Simulation summary

ruthenium in P63/mmc, hexagonal, manganese as a solute on the (0001) face, unreconstructed, with the B step (close-packed, with a triangular microfacet), on the vicinal (01-19) surface with terraces 10.5 Å wide on average, between A and B steps in turn, one Mn per 8.1 Å of step, with Mn attached to the step as an adatom by DFT (PBEsol) (remark: converged only to about 0.04 eV) => ΔΦ relative to the clean surface -0.08 eV